Computed values

r2SCAN+rVV10 predicts that the (001) face of LuIr2Ge2 in I4/mmm has a surface energy of 1.40 J m-2.
r2SCAN+rVV10 gives the (0001) face of layered LiRhO2 (different surface termination) (remark: may be polar) a surface energy of 2.16 J m-2.
GGA-PBE predicts that the (011) face of RePt in Pmma has a surface energy of 2.27 J m-2.
r2SCAN+rVV10 gives the (10-10) face of 2H-YCuO2 in P63/mmc a surface energy of 1.02 J m-2.
GGA-PBE predicts that the (110) face of WPt in P4/mmm has a surface energy of 2.64 J m-2.
r²SCAN predicts that the (11-20) face of PrNiHgH2 in P63/mmc (without spin polarization) has a surface energy of 1.06 J m-2.
r²SCAN predicts that the (110) face of BaSm2PtO5 in P4/mbm has a surface energy of 1.46 J m-2.
r²SCAN predicts that the (110) face of La2NiCu in Fm-3m (without spin polarization) has a surface energy of 0.73 J m-2.
r2SCAN+rVV10 predicts that the (111) face of face-centered cubic Ag has a surface energy of 1.18 J m-2. In the lab, Ag (Fm-3m) shows a mean surface energy of 1.14 J/m².
r2SCAN+rVV10 gives the (100) face of PbHfO4 in P-421m a surface energy of 1.47 J m-2.
r²SCAN predicts that the (110) face of Ba5Pd2H3 in C2/m has a surface energy of 0.35 J m-2.
GGA-PBE gives the (110) face of Th3Sn in Pm-3n a surface energy of 0.95 J m-2.